Computed values

Within r²SCAN + SOC, Co3Ru (I4/mmm) is found to have a Ru orbital moment for magnetization along the c axis of 0.037 μ_B and an orbital moment μ_L of Ru for spins parallel to the a axis of 0.040 μ_B.
Within r²SCAN + SOC, CrMnNi₂ (I4/mmm) is found to have a Cr orbital moment for magnetization along the c axis of -0.007 μ_B, a Mn orbital moment for magnetization along the c axis of 0.014 μ_B, an orbital moment μ_L of Cr for spins parallel to the a axis of 0.002 μ_B and an orbital moment μ_L of Mn for spins parallel to the a axis of 0.013 μ_B.
Ti₃Fe₄P₄ (Immm) was studied in r²SCAN + SOC, where its orbital magnetic moment of iron with spins along the b axis equals 0.034 μ_B and its orbital moment μ_L of Fe with magnetisation parallel to [4 0 3̄] equals 0.030 μ_B.
Co₂MnSi (P4/mmm) was studied in r²SCAN + SOC, where its Co orbital moment for magnetization along the c axis equals 0.023 μ_B, its Mn orbital moment for magnetization along the c axis equals 0.014 μ_B, its orbital moment μ_L of Co for spins parallel to the a axis equals 0.023 μ_B and its orbital moment μ_L of Mn for spins parallel to the a axis equals 0.016 μ_B.
Ba₂CoO₄ (Cmcm) was studied in r²SCAN + SOC, where its orbital moment μ_L of Co for spins parallel to [0 1 0.08] equals 0.039 μ_B and its orbital moment μ_L of Co for spins parallel to the a axis equals 0.040 μ_B.
FeNiP (P6̄2m) was studied in r²SCAN + SOC, where its Fe orbital moment for magnetization along the c axis equals 0.040 μ_B and its orbital moment μ_L of Fe for spins parallel to the a axis equals 0.038 μ_B.
CrCoP₂ (Pmn2₁) was studied in r²SCAN + SOC, where its orbital moment μ_L of Cr for spins parallel to the a axis equals 0.003 μ_B and its Cr orbital moment for magnetization along the c axis equals 0.002 μ_B.
Within r²SCAN + SOC, FeNiRh₂ (I4̄m2) is found to have a Fe orbital moment for magnetization along the c axis of 0.055 μ_B, an orbital moment μ_L of Fe for spins parallel to the a axis of 0.062 μ_B and an orbital moment μ_L of Ni for spins parallel to the a axis of 0.049 μ_B.
Within r²SCAN + SOC, YMnRuC₂ (I4̄m2) is found to have a Mn orbital moment for magnetization along the c axis of 0.028 μ_B, an orbital moment μ_L of Y for spins parallel to the a axis of -0.005 μ_B and an orbital moment μ_L of Mn for spins parallel to the a axis of 0.029 μ_B.
NiPd₁₄Cu (Amm2) was studied in r²SCAN + SOC, where its Ni orbital moment for magnetization along the c axis equals 0.075 μ_B and its orbital magnetic moment of nickel with spins along the b axis equals 0.077 μ_B.
SrNi2Ir (R-3m) was studied in r²SCAN + SOC, where its Ni orbital moment for magnetization along the c axis equals 0.013 μ_B, its Ir orbital moment for magnetization along the c axis equals 0.032 μ_B and its orbital moment μ_L of Ir for spins parallel to the a axis equals 0.187 μ_B.
Within r²SCAN + SOC, RhPt2Cu (P4/mmm) is found to have a Rh orbital moment for magnetization along the c axis of 0.056 μ_B, a Pt orbital moment for magnetization along the c axis of 0.080 μ_B, a Cu orbital moment for magnetization along the c axis of -0.013 μ_B, an orbital moment μ_L of Rh with magnetisation parallel to [110] of 0.025 μ_B, an orbital moment μ_L of Pt with magnetisation parallel to [110] of 0.101 μ_B and an orbital moment μ_L of Cu with magnetisation parallel to [110] of -0.016 μ_B.
Within r²SCAN + SOC, Bi2ZnMnO6 (P4mm) is found to have an orbital moment μ_L of Mn for spins parallel to the a axis of -0.016 μ_B.
NbVPt₆ (P4/mmm) was studied in r²SCAN + SOC, where its Nb orbital moment for magnetization along the c axis equals -0.034 μ_B and its orbital moment μ_L of Nb for spins parallel to the a axis equals -0.019 μ_B.
FeAsO4 (P6422) was studied in r²SCAN + SOC, where its Fe orbital moment for magnetization along the c axis equals 0.013 μ_B and its orbital moment μ_L of Fe for spins parallel to the a axis equals 0.013 μ_B.
ThMn12-type YCo₁₂ was studied in r²SCAN + SOC, where its orbital moment μ_L of Y for spins parallel to the a axis equals -0.019 μ_B.